Calculated properties

PBE+SOC predicts that hexagonal LiI (+1.5% shear strain between [11-20] and [0001]) has a strain-induced change in total energy of 0.084 meV/atom and a shearing stress of 0.055 GPa.

LDA gives rock-salt PbSe (-1% uniaxial strain along [001]) a strain-induced change in total energy of 1.285 meV/atom and a uniaxial stress (tension positive) of -1.552 GPa.

PET-OMAD-S (machine-learned potential) gives cubic Nb<sub>3</sub>Sn (+1.5% biaxial strain in the (001) plane) a strain-induced change in total energy of 6.299 meV/atom and an average of the two in-plane principal stresses (tension taken as positive) of 3.622 GPa.

PET-OMAD-S (machine-learned potential) gives antifluorite Na<sub>2</sub>S (+1% biaxial strain in the (001) plane) a strain-induced change in total energy of 0.793 meV/atom and an average of the two in-plane principal stresses (tension taken as positive) of 0.544 GPa.

PET-MAD-S 1.6+D3(BJ) (machine-learned potential) gives ScInGaN<sub>3</sub> in P3m1 (+2.25% biaxial strain in the (0001) plane, other dimensions held) a strain-induced change in total energy of 18.22 meV/atom and an average of the two in-plane principal stresses (tension taken as positive) of 11.21 GPa.

MEAM (force field) predicts that 2H-SiC in P6<sub>3</sub>mc (+0.8% biaxial strain in the (11-20) plane) has a strain-induced change in total energy of 2.135 meV/atom and an average of the two in-plane principal stresses (tension taken as positive) of 4.115 GPa.

LDA predicts that ScAlN<sub>2</sub> in P-4m2 (-1% biaxial strain in the (001) plane) has a strain-induced change in total energy of 1.467 meV/atom and an average of the two in-plane principal stresses (tension taken as positive) of -2.003 GPa.

PET-OMat-S+D3(BJ) (machine-learned potential) predicts that antifluorite K<sub>2</sub>Te (-1% uniaxial strain along [001]) has a strain-induced change in total energy of 0.263 meV/atom and a uniaxial stress (tension positive) of -0.196 GPa.

PET-MAD-S 1.6 (machine-learned potential) gives alpha-quartz SiO2 in P3121 (+3.6% uniaxial strain along [0001]) a strain-induced change in total energy of 5.100 meV/atom and a uniaxial stress (tension positive) of 3.561 GPa.

PBE predicts that tetragonal SrC2 in I4/mmm (+2% uniaxial strain along [110], other dimensions held) has a strain-induced change in total energy of 1.758 meV/atom and a uniaxial stress (tension positive) of 1.578 GPa.

PET-MAD-S 1.6 (machine-learned potential) gives rock-salt LaS (+2% biaxial strain in the (001) plane) a strain-induced change in total energy of 12.59 meV/atom and an average of the two in-plane principal stresses (tension taken as positive) of 3.713 GPa.

MACE-MPA-0 (machine-learned potential) gives SrGaSnH in P3m1 (+1.6% biaxial strain in the (0001) plane) a strain-induced change in total energy of 3.368 meV/atom and an average of the two in-plane principal stresses (tension taken as positive) of 1.499 GPa.

PET-MAD-S 1.6+D3(BJ) (machine-learned potential) gives B3 ZnO (+1.5% biaxial strain in the (001) plane) a strain-induced change in total energy of 1.515 meV/atom and an average of the two in-plane principal stresses (tension taken as positive) of 1.282 GPa.

PET-OMat-S (machine-learned potential) predicts that GaBAs2 in R3m (+1.6% biaxial strain in the (0001) plane) has a strain-induced change in total energy of 4.873 meV/atom and an average of the two in-plane principal stresses (tension taken as positive) of 2.520 GPa.

PBEsol gives HfSiC<sub>2</sub> in R3m (+1% biaxial strain in the (0001) plane, other dimensions held) a strain-induced change in total energy of 2.794 meV/atom and an average of the two in-plane principal stresses (tension taken as positive) of 3.726 GPa.

revPBE+D3(BJ) predicts that GaAlN<sub>2</sub> in P4/mmm (-1.5% uniaxial strain along [110]) has a strain-induced change in total energy of 2.144 meV/atom and a uniaxial stress (tension positive) of -5.329 GPa.

PBEsol predicts that MgCdS<sub>2</sub> in P-4m2 (+3% biaxial strain in the (001) plane) has a strain-induced change in total energy of 5.610 meV/atom and an average of the two in-plane principal stresses (tension taken as positive) of 1.265 GPa.

PET-MAD-S 1.6 (machine-learned potential) predicts that wurtzite AlN in P6<sub>3</sub>mc (+3% uniaxial strain along [1-100], other dimensions held) has a strain-induced change in total energy of 10.83 meV/atom and a uniaxial stress (tension positive) of 10.84 GPa.

PBE predicts that tetragonal PbTiO<sub>3</sub> (-1% biaxial strain in the (001) plane) (remark: doubtful: it relaxed to a cell whose proportions differ from the given one's by over 8%) has a strain-induced change in total energy of 1.405 meV/atom and an average of the two in-plane principal stresses (tension taken as positive) of -1.647 GPa.

PBEsol predicts that GeC in R-3m (+2.4% biaxial strain in the (0001) plane, other dimensions held) has a strain-induced change in total energy of 18.28 meV/atom and an average of the two in-plane principal stresses (tension taken as positive) of 9.562 GPa.

GFN1-xTB (tight binding) gives 2H-SiGe (+3.6% biaxial strain in the (0001) plane, other dimensions held) a strain-induced change in total energy of 30.12 meV/atom and an average of the two in-plane principal stresses (tension taken as positive) of 5.124 GPa.

r2SCAN predicts that NaNO2 in Imm2 (-0.5% biaxial strain in the (010) plane) has a strain-induced change in total energy of 0.237 meV/atom and an average of the two in-plane principal stresses (tension taken as positive) of -0.277 GPa.

PBE+U predicts that ZnGeN<sub>2</sub> in R-3m (+1% biaxial strain in the (0001) plane) has a strain-induced change in total energy of 2.935 meV/atom and an average of the two in-plane principal stresses (tension taken as positive) of 4.920 GPa.

PBEsol predicts that antifluorite Rb<sub>2</sub>Se (-2.25% biaxial strain in the (001) plane) has a strain-induced change in total energy of 4.692 meV/atom and an average of the two in-plane principal stresses (tension taken as positive) of -0.689 GPa.

LDA gives Janus SnSSe in P3m1 (+3% biaxial strain in the (0001) plane) a strain-induced change in total energy of 13.08 meV/atom and an average of the two in-plane principal stresses (tension taken as positive) of 2.799 GPa.

GFN1-xTB (tight binding) gives InAlP2 in P-4m2 (-3.6% uniaxial strain along [100], other dimensions held) a strain-induced change in total energy of 11.92 meV/atom and a uniaxial stress (tension positive) of -4.622 GPa.

PET-OMat-S (machine-learned potential) gives w-BN in P63mc (+0.8% biaxial strain in the (11-20) plane) a strain-induced change in total energy of 2.295 meV/atom and an average of the two in-plane principal stresses (tension taken as positive) of 7.549 GPa.

MEAM (force field) predicts that B2 PdCu in Pm-3m (+3% biaxial strain in the (110) plane, other dimensions held) has a strain-induced change in total energy of 24.09 meV/atom and an average of the two in-plane principal stresses (tension taken as positive) of 9.268 GPa.

PET-MAD-S 1.6 (machine-learned potential) predicts that Mg<sub>3</sub>ZnO<sub>4</sub> in Pm-3m (-3% biaxial strain in the (001) plane) has a strain-induced change in total energy of 19.01 meV/atom and an average of the two in-plane principal stresses (tension taken as positive) of -11.69 GPa.

r2SCAN gives KO3Br in R3m (+3.6% biaxial strain in the (0001) plane, other dimensions held) a strain-induced change in total energy of 6.686 meV/atom and an average of the two in-plane principal stresses (tension taken as positive) of 1.898 GPa.

GFN1-xTB (tight binding) gives zinc-blende GaP in F-43m (+0.8% biaxial strain in the (001) plane) a strain-induced change in total energy of 0.933 meV/atom and an average of the two in-plane principal stresses (tension taken as positive) of 0.827 GPa.

r2SCAN gives Cs2TiCl6 in Fm-3m (-0.8% biaxial strain in the (001) plane) a strain-induced change in total energy of 0.439 meV/atom and an average of the two in-plane principal stresses (tension taken as positive) of -0.165 GPa.